Calculations on a freestanding (112)-oriented tetragonal Hf$_{0.5}$Zr$_{0.5}$O$_2$ (P42/nmc) thin film with a thickness of 8 cation layers (indices defined for lattice constants 3.6, 3.6, 5.2 Å, hafnium and zirconium occupying alternate planes, double-sided adsorption with 3 NH$_3$ per side in a 37 Å² cell) with PBEsol on r2SCAN+rVV10 geometries (remark: not checked against measurements; it may have no barrier to the lower form; some molecules are loosely bound and turn easily; sensitive to the arrangement of H; only metastable) yield an abs. face-to-face vacuum-level offset of 0.02 eV.

Calculations on the gas-phase reaction CoCp(CO)(NMe3) → CoCp(NMe3) + CO with ωB97M(2)//PBE0-D3(BJ) (remark: this method missed its lab check; a ground state's spin is unsure) yield a bond-breaking enthalpy at 298 K of 129.5 kJ/mol.

Calculations on the gas-phase reaction Al(N(CH3)2)2(acac) → Al(N(CH3)2)(acac) + N(CH3)2 (acac: acetylacetonate) with RPBE//PBE0-D3(BJ) (remark: not checked against measurements) yield an enthalpy change for the reaction at 298 K of 301.7 kJ/mol.

With ωB97M-V/SMD//B3LYP-D4, we obtain for the aqueous cleavage of the Si-O bond of SiF3-OSi(OH)3 (a cluster model of SiO2) by HF2⁻ with NH4⁺ (3 further explicit waters, etchant at 1 mol/L, its parts already together, associative path) (remark: this method missed its lab check) an electronic energy of adduct INT3 minus the sum of the electronic energies of the isolated reactants of -125.7 kJ/mol, a TS4 electronic energy relative to infinitely separated reactants (Si-O bond scission) of -108.5 kJ/mol and a product complex (PC) electronic energy relative to infinitely separated reactants of -109.8 kJ/mol.

With r2SCAN on HSE06 geometries, we obtain for N on O's site in HfO2 [Pca21] (charge 0, spin 1/2, on the O site with 3 Hf at a mean 2.10 Å, about C1 symmetry, nucleus: Hf with 6 O at 2.04 to 2.27 Å and 1 N at 2.18 Å, 2.18 Å from the atom with the most spin) (remark: the electron may be partly the host's own) a ∫(ρ↑ − ρ↓) dV over the atom's Voronoi cell of -0.007 electrons.

Calculations on the dissociation of SiH$_3$N(C(CH$_3$)(NCH$_3$))(CH$_3$)* into Me-amd* and SiH$_3$* on Ru(10$\bar{1}$5) (Me-amd: N,N'-dimethylacetamidinate) with r2SCAN+rVV10//rev-vdW-DF2 (remark: the same calculation in rev-vdW-DF2 missed its lab check; it probably has a faster way to split; further bonds break past the saddle) yield an intrinsic activation energy of the surface step, from the adsorbed reactant of 0.98 eV and an E$_{TS}$ relative to the gas-phase reactant of -4.29 eV.

Calculations on Cu$_{i}$ in low quartz (SiO$_2$) (charge 0, spin 1/2, about C2 symmetry, nucleus: O with 2 Si at 1.61 to 1.62 Å, 3.35 Å from the atom with the most spin, mean of 2 alike) with HSE06 (remark: this charge is never the stable one) yield a principal component of A(¹⁷O) with the smallest absolute value of -6.06 MHz, a ¹⁷O A-tensor eigenvalue of intermediate magnitude of -6.14 MHz, a ¹⁷O principal hyperfine coupling constant (largest in magnitude) of -8.33 MHz and a core contribution to the ¹⁷O Fermi contact term of 0.28 MHz.

Calculations on initially clean Si(100)-p(2×2) with buckled dimers after adsorption of 5.1 HF molecules per nm² (lateral cell area of 1.18 nm²) with r2SCAN+rVV10 (remark: a rebuilt layer, which a real surface needn't reach) yield a mean atoms-in-molecules (AIM) charge by Bader partitioning for added H with Si coordination number 1 of -0.65 e and a mean H-Si bond length for added H bonded to 1 Si of 1.486 angstrom.

Calculations on an In atom (bonded to 6 O; 3.86 Å from the defect) at interstitial H (charge +1; as a hydroxyl; nearest metals Zn at 2.2 Å, Ga at 2.5 Å, In at 2.6 Å, In at 2.9 Å and In at 2.9 Å) in amorphous oxide with a metal composition of In:Ga:Zn = 3:1:2 with LAK on r2SCAN geometries (remark: such values missed their lab check, which had only other elements; a learned potential made the glass) yield a C_Q (e²qQ/h) of ¹¹⁵In of -181 MHz.

With binary-encounter-Bethe (BEB) theory on Hartree-Fock orbitals with an ωB97M-V threshold, we obtain for gaseous LaO (name: lanthanum monoxide) (remark: not checked against measurements; Hartree-Fock's electronic state may differ from DFT's) a total ionisation cross section σ$_{ion}$ for 50 eV electrons of 8.22 Å², a total ionisation cross section σ$_{ion}$ for 70 eV electrons of 8.15 Å², a total ionisation cross section σ$_{ion}$ for 100 eV electrons of 7.62 Å², a total ionisation cross section σ$_{ion}$ for 200 eV electrons of 5.83 Å², a total ionisation cross section σ$_{ion}$ for 500 eV electrons of 3.36 Å² and a total ionisation cross section σ$_{ion}$ for 1000 eV electrons of 2.03 Å².

Calculations on clean beta-phase Mo2N(001) substrate after Mo(CO)6 adsorption (molecularly adsorbed at 0.69 per nm²) with r2SCAN+rVV10 (remark: the surface is metastable, as it has a lower form; at best metastable, as a reacted form is lower in r2SCAN+rVV10) yield a surface preparation energy (distortion to the adsorption geometry) of 1.33 eV, an adsorbate strain energy (distortion/interaction analysis) of 5.32 eV, an E$_{int}$ between the deformed adsorbate and surface of -10.35 eV and a nonlocal correlation contribution to the adsorption energy (dispersion) of -0.98 eV.

With r2SCAN ΔSCF, we obtain for an O atom (neighbours Ga at 1.94 Å (which has 5 O), Zn at 1.96 Å (4 O), In at 2.21 Å (6 O), In at 2.25 Å (5 O); 2.45 Å from the defect) at an O vacancy (charge 0; the missing O was bonded to 3 In and 1 Zn; nearest metals In at 1.9 Å, In at 2.2 Å, Zn at 2.3 Å, In at 2.3 Å and Zn at 3.2 Å) in amorphous oxide with a metal composition of In:Ga:Zn = 4:2:3 (remark: not checked against measurements; a learned potential made the glass; it may ionize in a larger cell) an O 1s core-level binding energy shift relative to the O average in the defect-free film of -0.17 eV.

With r²SCAN, we obtain for an H atom (neighbours Ga at 1.60 Å (which has 3 O), In at 2.05 Å (5 O); nearest O at 2.74 and 2.77 Å) at an O vacancy holding two H (charge +2; as one H on metal and a hydroxyl; the missing O was bonded to 2 In and 2 Ga; nearest metals Ga at 2.0 Å, In at 2.2 Å, Ga at 2.2 Å, In at 2.7 Å and Ga at 3.4 Å) in amorphous In-Ga oxide (In:Ga = 3:1) (remark: such values missed their lab check, which had only other elements; a learned potential made the glass) a C_Q(²H) of 0.083 MHz and a quadrupolar asymmetry parameter η$_Q$ of 0.17.

Calculations on SiH(ads) on tetragonal WSi$_2$(112), Si termination (simulation cell of 1.24 nm² in the surface plane) with r2SCAN+rVV10//rev-vdW-DF2 (remark: not checked against measurements; at best metastable in rev-vdW-DF2) yield an E$_f$ per adsorbate at 14.5 nm⁻² (average, referenced to SiH$_4$(g) and H$_2$(g)) of 0.21 eV.

With LAK on r2SCAN geometries, we obtain for an O atom (bonded to 4 Zn at 1.93 to 1.96 Å) in amorphous Ga-Zn oxide (Ga:Zn = 1:5) (defect-free, quenched sample 2) (remark: such values missed their lab check; a learned potential made the glass) an oxygen-17 quadrupolar coupling C_Q of -1.29 MHz.

With r2SCAN+rVV10//rev-vdW-DF2, we obtain for the reaction HCOOH* → CHOH* + O* on Mo(110) precovered with 8.9 Cl per nm² (1.12 nm² cell) (remark: the same calculation in rev-vdW-DF2 missed its lab check on clean surfaces' barriers; the layer rearranges into a higher form than its reference, and a lower one may exist; it binds differently on the clean surface) a difference in gas-referenced transition-state energy between the covered and clean surfaces (covered − clean) of 1.53 eV.

Calculations on an In atom (bonded to 5 O; 3.90 Å from the defect) at interstitial H (charge -1; as H on metal; nearest metals Ga at 1.7 Å, In at 2.0 Å, In at 2.4 Å, In at 3.2 Å and Ga at 3.4 Å) in low-density amorphous InGaZnO$_4$ (4.75 g/cm³) with HSE06 on r2SCAN geometries (remark: such values missed their lab check, which had only other elements; a learned potential made the glass; usually not the lowest form at this charge) yield a C_Q (e²qQ/h) of ¹¹⁵In of -191 MHz.

With CCSD(T)//PBE0-D3(BJ), we obtain for the gas-phase reaction GeH3(OSiMe3) → GeH3 + OSiMe3 (remark: not checked against measurements) a bond-breaking enthalpy at 298 K of 439.0 kJ/mol.

With r2SCAN+rVV10, we obtain for a single Zn adatom supported on a MoS$_2$ monolayer sheet a nearest-neighbor S distance at the saddle point of the minimum-barrier hop of 3.23 angstrom, a saddle-point height over the outermost atom of the clean surface, lowest-energy hopping path of 2.80 angstrom, a Bader charge at the transition state of the lowest-barrier hop of 0.09 e and a magnitude of the adatom's Hirshfeld spin moment at the transition state of the lowest-barrier hop of 0.00 μ_B.

With r2SCAN+rVV10, we obtain for N_Mo defect in a free-standing MoSi$_2$N$_4$ monolayer a lowest-energy charge state for a mid-gap Fermi level of 0.00 e.

Calculations on strontium-doped Hf$_{0.5}$Zr$_{0.5}$O$_2$, monoclinic P21/c polymorph, 6.25% cation-site substitution, 3.12% of O sites vacant as compensation (in-plane cell vectors of the polar phase's (001) plane scaled by 0% biaxial strain, own orientation of lowest energy, one special quasi-random Hf$_{15}$Zr$_{15}$Sr$_2$O$_{62}$ cell) with r2SCAN+rVV10 yield a mean Born dynamical charge of Sr of 2.68 e, a mean Born dynamical charge of Hf of 5.13 e, a mean Born dynamical charge of Zr of 5.19 e and a mean Born dynamical charge of O of -2.58 e.

Calculations on B$_{Al}$ in AlN (minimum-energy configuration at every charge state) with HSE06 (remark: not checked against measurements) yield a relaxation volume of the defect with charge 0 of -10.3 Å3, a biaxial strain coefficient of the formation energy, (001) plane, tensile strain positive, charge state q = 0 of 209 meV/% and a ∂E$_{form}$/∂ε for [100] uniaxial loading with free lateral relaxation, tensile strain positive, charge 0 of 74 meV/%.

Calculations on the gas-phase dissociative ionization e⁻ + MoOCl(NH2) → MoOCl⁺ + NH2 + 2 e⁻ with CCSD(T)//ωB97X-D3(BJ) (remark: not checked against measurements; some of this molecule's thresholds have a large triples correction; a ground state's spin is unsure) yield a thermochemical reaction threshold ΔE(0 K) of 12.03 eV.

With ωB97X-D3(BJ), we obtain for gaseous MoO2Cl(NMe2)⁺ (doublet, cation of: chloro(dimethylamido)dioxomolybdenum) an angle subtended at Mo by N and O of 106 degrees and an angle subtended at Mo by two O atoms of 108 degrees.

With r2SCAN on HSE06 geometries, we obtain for a vacancy of Al next to a vacancy of O in theta-Al2O3 [C2/m] (charge +1, spin 1, on the Al site with 4 O at a mean 1.77 Å and the O site with 3 Al at a mean 1.83 Å, about C1 symmetry, nucleus: Al with 6 O at 1.85 to 1.99 Å, 1.89 Å from the atom with the most spin, mean of 2 alike) an aluminum-27 nuclear quadrupole coupling eQV_zz/h of 3.18 MHz and a ∫(ρ↑ − ρ↓) dV over the atom's Voronoi cell of -0.006 electrons.

With transition-state theory on r2SCAN+rVV10, we obtain for the reaction [CH3O]* + Ru(EtCp)(dmpd) → dmpd* + [CH3O]Ru(EtCp) (Ru(EtCp)(dmpd) = (2,4-dimethylpentadienyl)(ethylcyclopentadienyl)ruthenium) at a full inhibitor layer of trimethoxy(propyl)silane (bound by Si(nPr)(OMe)3 → SiC5H13O2* + CH3O*; 1.7 per nm²), less one molecule per cell, on TiN(100) (clean surface) (1.78 nm² supercell, gas pressure 10 Pa) (remark: not checked against measurements; from a constrained structure, not a true saddle; its electronic state is in doubt; with estimated vibrations) a log₁₀ of the net reaction rate per surface site (s⁻¹) at 150 °C, side reactions ignored of -21.3, a log₁₀ of the net reaction rate per surface site (s⁻¹) at 250 °C, side reactions ignored of -16.9 and a log₁₀ of the net reaction rate per surface site (s⁻¹) at 350 °C, side reactions ignored of -13.9.

With scalar-relativistic PBE0, we obtain for an isolated system of one neutral nitrogen atom and one neutral phosphorus atom (lowest-lying state found, measured from the free-atom dissociation limit) (remark: not checked against measurements) an interaction energy ΔE$_{int}$ at 0.35 Å of 751.6 eV, an interaction energy ΔE$_{int}$ at 0.4 Å of 531.5 eV, an interaction energy ΔE$_{int}$ at 0.45 Å of 386.2 eV, an interaction energy ΔE$_{int}$ at 0.5 Å of 288.3 eV, an interaction energy ΔE$_{int}$ at 0.6 Å of 172.7 eV and an interaction energy ΔE$_{int}$ at 0.7 Å of 110.5 eV.

With HSE06, we obtain for oxygen vacancy in amorphous In–Ga–Zn–O (In:Ga:Zn = 10:1:1) (averaged over sites, E$_F$ = CBM, ½O$_2$ reference) (remark: a learned potential made the glass; not checked against measurements) a charged-state formation energy (q = +2) of 2.17 eV.

Calculations on the reaction Ir(Me-amd)(CO)2* → Ir(CH3NC(CH2)NCH3)(CO)2* + H* on Si-terminated IrSi(011) (axes b < a < c) (Me-amd: N,N'-dimethylacetamidinate) with harmonic transition-state theory on RPBE//rev-vdW-DF2 yield a log10 k$_{fwd}$ (s⁻¹) at 200 °C of -1.2, a log10 k$_{fwd}$ (s⁻¹) at 300 °C of 1.1, a log10 k$_{fwd}$ (s⁻¹) at 400 °C of 2.7, a base-10 logarithm of the per-site reverse rate constant in s⁻¹ at 300 °C and unit coverages of 3.3 and a log10 of the reactive sticking probability at 300 °C of -8.2.

With rev-vdW-DF2, we obtain for the reaction Ta((CH3)3CN)(N(CH3)2)2(NH3)* → Ta((CH3)3CN)(HN(CH3)2)(N(CH3)2)(NH2)* on N-terminated ε-TaN(10-11) (remark: this method puts whole depositions too far uphill) a surface reaction energy ΔE, each adsorbate in its own cell of -0.29 eV.

Calculations on the reaction SiN(C(CH3)(NCH3))(CH3)* → Me-amd* + Si* on Sc/Si-terminated ScSi(010) (axes c < a < b) (Me-amd: N,N'-dimethylacetamidinate) with RPBE//rev-vdW-DF2 (remark: the program warned about an electronic state) yield an intrinsic activation energy of the surface step, from the adsorbed reactant of 0.06 eV.

With LAK, we obtain for an O vacancy in a stack of amorphous Al2O3 between Mo(110) electrodes (5.4 Å from the electrode's outer plane at interface 1, in the amorphous Al2O3, at a site bonded to 2 Al, 8.9×10¹³ per cm²) (remark: one site in one model; another charge is nearly as low; unstable Bader basins) a defect-to-electrode electron transfer (Bader charge analysis) of 0.38.